First-principles data

Calculations on tetragonal CdNi2Ga [P4/mmm, tetragonal] with HSE yield an elastic constant C13 of 117.4 GPa, an elastic constant C33 of 167.8 GPa, an elastic constant C44 of 77.06 GPa, a Poisson's ratio from the Hill-averaged bulk and shear moduli of 0.350, an isotropic aggregate VP of 4.600 km/s and a transverse acoustic velocity vT in polycrystalline form of 2.210 km/s. With GGA-PBEsol, we obtain for rhombohedral ordered In0.2Ga0.2Al0.6P [R3m, rhombohedral] an elastic constant C13 of 44.13 GPa, an elastic constant C33 of 160.6 GPa, an elastic constant C44 of 38.24 GPa, a Poisson's ratio from the Hill-averaged bulk and shear moduli of 0.274, an empirically estimated Vickers hardness of 6.564 GPa and an isotropic aggregate VP of 6.530 km/s. With GGA-PBEsol, we obtain for tetragonal Li2NaAuO [P4/mmm, tetragonal] an elastic constant C13 of 19.43 GPa, an elastic constant C33 of 82.96 GPa, an elastic constant C44 of 22.97 GPa, a Poisson's ratio from the Hill-averaged bulk and shear moduli of 0.259, an isotropic aggregate VP of 3.776 km/s and a transverse acoustic velocity vT in polycrystalline form of 2.153 km/s. With GGA-PBEsol, we obtain for tetragonal Cu2MgSiTe4 [I-42m, tetragonal] an elastic constant C13 of 44.72 GPa, an elastic constant C33 of 69.05 GPa, an elastic constant C44 of 28.18 GPa, a Poisson's ratio from the Hill-averaged bulk and shear moduli of 0.329, an isotropic aggregate VP of 3.948 km/s and a transverse acoustic velocity vT in polycrystalline form of 1.995 km/s. With GGA-PBEsol, we obtain for tetragonal CaCdSe2 [P4/mmm, tetragonal] an elastic constant C13 of 31.27 GPa, an elastic constant C33 of 117.0 GPa, an elastic constant C44 of 22.16 GPa, a Poisson's ratio from the Hill-averaged bulk and shear moduli of 0.283, an isotropic aggregate VP of 4.313 km/s and a transverse acoustic velocity vT in polycrystalline form of 2.373 km/s. With GGA-PBEsol, we obtain for trigonal ordered Sr0.5Ca0.5LiP [P-3m1, trigonal] an elastic constant C13 of 28.22 GPa, an elastic constant C33 of 69.55 GPa, an elastic constant C44 of 42.96 GPa, a Poisson's ratio from the Hill-averaged bulk and shear moduli of 0.183, an isotropic aggregate VP of 6.069 km/s and a transverse acoustic velocity vT in polycrystalline form of 3.779 km/s. Calculations on Sr2CaO3 [P-3m1] with SOGGA yield an elastic constant C13 of 60.37 GPa, an elastic constant C33 of 182.7 GPa, an elastic constant C44 of 69.30 GPa, a Poisson's ratio from the Hill-averaged bulk and shear moduli of 0.236, an isotropic aggregate VP of 6.317 km/s and a transverse acoustic velocity vT in polycrystalline form of 3.711 km/s. With GGA-PBEsol, we obtain for Ac2SeSBr2 [P-4m2] an elastic constant C13 of 26.68 GPa, an elastic constant C33 of 84.86 GPa, an elastic constant C44 of 9.99 GPa, a Poisson's ratio from the Hill-averaged bulk and shear moduli of 0.353, an isotropic aggregate VP of 3.314 km/s and a transverse acoustic velocity vT in polycrystalline form of 1.580 km/s. With GGA-PBEsol, we obtain for trigonal Zn6S3Se2Te [P31m, trigonal] an elastic constant C13 of 39.16 GPa, an elastic constant C33 of 130.7 GPa, an elastic constant C44 of 24.42 GPa, a Poisson's ratio from the Hill-averaged bulk and shear moduli of 0.308, an isotropic aggregate VP of 4.632 km/s and a transverse acoustic velocity vT in polycrystalline form of 2.440 km/s. With GGA-PBEsol, we obtain for rhombohedral Y2GaTe [R-3m, rhombohedral] an elastic constant C13 of 52.04 GPa, an elastic constant C33 of 104.5 GPa, an elastic constant C44 of 56.95 GPa, a directionally averaged bare plasma frequency of 3.386 eV, a basal-plane Drude plasma energy ħω_p of 3.778 eV and a c-axis Drude plasma frequency of 2.417 eV. Calculations on hcp silver with GGA-PBEsol yield an elastic constant C13 of 80.92 GPa, an elastic constant C33 of 196.1 GPa, an elastic constant C44 of 31.31 GPa, a Poisson's ratio from the Hill-averaged bulk and shear moduli of 0.362, an isotropic aggregate VP of 3.915 km/s and a transverse acoustic velocity vT in polycrystalline form of 1.820 km/s. As measured, Ag (Fm-3m) has a Poisson's ratio of 0.38 (bulk), a longitudinal speed of sound of 3.71 km/s and a transverse speed of sound of 1.59 km/s (293 K, isotropic solid). With GGA-PBEsol, we obtain for Ba2Ca2P2O [I4/mmm] an elastic constant C13 of 23.49 GPa, an elastic constant C33 of 93.32 GPa, an elastic constant C44 of 23.81 GPa, a Poisson's ratio from the Hill-averaged bulk and shear moduli of 0.234, an isotropic aggregate VP of 4.916 km/s and a transverse acoustic velocity vT in polycrystalline form of 2.898 km/s. Calculations on BaCaCuGe [R3m] with GGA-PBEsol yield an elastic constant C13 of 9.31 GPa, an elastic constant C33 of 28.23 GPa, an elastic constant C44 of 2.87 GPa, a directionally averaged bare plasma frequency of 2.662 eV, a basal-plane Drude plasma energy ħω_p of 3.034 eV and a c-axis Drude plasma frequency of 1.687 eV. Calculations on hexagonal CaZnOSe [P6_3mc, hexagonal] with GGA-PBEsol yield an elastic constant C13 of 42.72 GPa, an elastic constant C33 of 92.64 GPa, an elastic constant C44 of 28.94 GPa, a Poisson's ratio from the Hill-averaged bulk and shear moduli of 0.298, an isotropic aggregate VP of 4.916 km/s and a transverse acoustic velocity vT in polycrystalline form of 2.637 km/s. Calculations on tetragonal MoCu2 [I4/mmm, tetragonal] with GGA-PBEsol yield an elastic constant C13 of 179.2 GPa, an elastic constant C33 of 234.7 GPa, an elastic constant C44 of 128.7 GPa, a Poisson's ratio from the Hill-averaged bulk and shear moduli of 0.342, an isotropic aggregate VP of 5.563 km/s and a transverse acoustic velocity vT in polycrystalline form of 2.728 km/s. With GGA-PBEsol, we obtain for rhombohedral Y2SH4 [R-3m, rhombohedral] an elastic constant C13 of 34.69 GPa, an elastic constant C33 of 186.8 GPa, an elastic constant C44 of 51.40 GPa, a Poisson's ratio from the Hill-averaged bulk and shear moduli of 0.215, an isotropic aggregate VP of 6.416 km/s and a transverse acoustic velocity vT in polycrystalline form of 3.867 km/s. With HSE, we obtain for hexagonal SrLiBi [P-6m2, hexagonal] an elastic constant C13 of 7.22 GPa, an elastic constant C33 of 66.33 GPa, an elastic constant C44 of 13.72 GPa, a Poisson's ratio from the Hill-averaged bulk and shear moduli of 0.212, an isotropic aggregate VP of 3.260 km/s and a transverse acoustic velocity vT in polycrystalline form of 1.970 km/s. With GGA-PBEsol, we obtain for tetragonal AgY2AsTe2 [I-4m2, tetragonal] an elastic constant C13 of 41.91 GPa, an elastic constant C33 of 44.81 GPa, an elastic constant C44 of 3.16 GPa, a Poisson's ratio from the Hill-averaged bulk and shear moduli of 0.455, an isotropic aggregate VP of 3.184 km/s and a transverse acoustic velocity vT in polycrystalline form of 0.917 km/s. Calculations on rhombohedral Na5H4F [R-3m, rhombohedral] with GGA-PBEsol yield an elastic constant C13 of 12.23 GPa, an elastic constant C33 of 58.60 GPa, an elastic constant C44 of 20.98 GPa, a Poisson's ratio from the Hill-averaged bulk and shear moduli of 0.185, an isotropic aggregate VP of 5.784 km/s and a transverse acoustic velocity vT in polycrystalline form of 3.594 km/s. With GGA-PBEsol, we obtain for Ta2Sn [I4/mmm] an elastic constant C13 of 117.5 GPa, an elastic constant C33 of 315.1 GPa, an elastic constant C44 of 98.85 GPa, a Poisson's ratio from the Hill-averaged bulk and shear moduli of 0.284, an isotropic aggregate VP of 4.583 km/s and a transverse acoustic velocity vT in polycrystalline form of 2.519 km/s. With PBEsol+SOC, we obtain for rhombohedral Rb2Na2HgAs2 [R-3m, rhombohedral] an elastic constant C13 of 10.28 GPa, an elastic constant C33 of 39.07 GPa, an elastic constant C44 of 1.09 GPa, a Poisson's ratio from the Hill-averaged bulk and shear moduli of 0.396, an isotropic aggregate VP of 2.348 km/s and a transverse acoustic velocity vT in polycrystalline form of 0.973 km/s. Calculations on CaZnGeS4 [I-4] with GGA-PBEsol yield an elastic constant C13 of 30.37 GPa, an elastic constant C33 of 44.37 GPa, an elastic constant C44 of 24.69 GPa, a Poisson's ratio from the Hill-averaged bulk and shear moduli of 0.271, an isotropic aggregate VP of 4.463 km/s and a transverse acoustic velocity vT in polycrystalline form of 2.500 km/s. With GGA-PBEsol, we obtain for Be2Mg3Se5 [R3m] an elastic constant C13 of 35.60 GPa, an elastic constant C33 of 119.5 GPa, an elastic constant C44 of 12.01 GPa, a Poisson's ratio from the Hill-averaged bulk and shear moduli of 0.345, an isotropic aggregate VP of 4.731 km/s and a transverse acoustic velocity vT in polycrystalline form of 2.299 km/s. Calculations on tetragonal Rb2CdF4 [I4/mmm, tetragonal] with GGA-PBEsol yield an elastic constant C13 of 25.94 GPa, an elastic constant C33 of 73.95 GPa, an elastic constant C44 of 12.51 GPa, a Poisson's ratio from the Hill-averaged bulk and shear moduli of 0.323, an isotropic aggregate VP of 3.780 km/s and a transverse acoustic velocity vT in polycrystalline form of 1.932 km/s. With GGA-PBEsol, we obtain for tetragonal CsLiSe [P4/nmm, tetragonal] an elastic constant C13 of 13.86 GPa, an elastic constant C33 of 28.48 GPa, an elastic constant C44 of 10.86 GPa, a Poisson's ratio from the Hill-averaged bulk and shear moduli of 0.238, an isotropic aggregate VP of 2.953 km/s and a transverse acoustic velocity vT in polycrystalline form of 1.731 km/s. With LDA, we obtain for trigonal ordered In0.25Al0.75P0.75Sb0.25 [P3m1, trigonal] an elastic constant C13 of 39.26 GPa, an elastic constant C33 of 150.6 GPa, an elastic constant C44 of 28.79 GPa, a Poisson's ratio from the Hill-averaged bulk and shear moduli of 0.287, an empirically estimated Vickers hardness of 5.491 GPa and an isotropic aggregate VP of 5.772 km/s. With GGA-PBEsol, we obtain for hexagonal CoMoN2 [P6_3/mmc, hexagonal] an elastic constant C13 of 174.6 GPa, an elastic constant C33 of 444.2 GPa, an elastic constant C44 of 72.88 GPa, a maximum local spin moment of 2.341 μ_B, a Poisson's ratio from the Hill-averaged bulk and shear moduli of 0.325 and an isotropic aggregate VP of 7.361 km/s. Calculations on tetragonal ZnTaN2 [P4/mmm, tetragonal] with GGA-PBEsol yield an elastic constant C13 of 185.5 GPa, an elastic constant C33 of 517.8 GPa, an elastic constant C44 of 107.8 GPa, a directionally averaged bare plasma frequency of 6.336 eV, a basal-plane Drude plasma energy ħω_p of 6.721 eV and a c-axis Drude plasma frequency of 5.486 eV. With GGA-PBEsol, we obtain for tetragonal Ba3SiS5 [I4/mcm, tetragonal] an elastic constant C13 of 36.40 GPa, an elastic constant C33 of 76.91 GPa, an elastic constant C44 of 36.89 GPa, a Poisson's ratio from the Hill-averaged bulk and shear moduli of 0.257, an isotropic aggregate VP of 4.301 km/s and a transverse acoustic velocity vT in polycrystalline form of 2.460 km/s. With GGA-PBEsol, we obtain for trigonal MgZn2S2Te [P3m1, trigonal] an elastic constant C13 of 36.31 GPa, an elastic constant C33 of 102.9 GPa, an elastic constant C44 of 20.35 GPa, a Poisson's ratio from the Hill-averaged bulk and shear moduli of 0.320, an isotropic aggregate VP of 4.688 km/s and a transverse acoustic velocity vT in polycrystalline form of 2.412 km/s. With HSE12s, we obtain for WRuCo2 [P4/mmm] an elastic constant C13 of 208.6 GPa, an elastic constant C33 of 531.6 GPa, an elastic constant C44 of 235.2 GPa, a Poisson's ratio from the Hill-averaged bulk and shear moduli of 0.251, an isotropic aggregate VP of 6.475 km/s and a transverse acoustic velocity vT in polycrystalline form of 3.736 km/s. With AM05, we obtain for rhombohedral ordered Sr0.5Ca0.5S [R-3m, rhombohedral] an elastic constant C13 of 35.68 GPa, an elastic constant C33 of 94.70 GPa, an elastic constant C44 of 45.18 GPa, a Poisson's ratio from the Hill-averaged bulk and shear moduli of 0.226, an isotropic aggregate VP of 5.704 km/s and a transverse acoustic velocity vT in polycrystalline form of 3.393 km/s.